DFT results

We ran DFT (r2SCAN) on Si: silicon with 1 B and 1 Sb added, and 4 Si removed, structure cb9e39 and found that its relative energy (starting structure = 0) is -2.15 eV.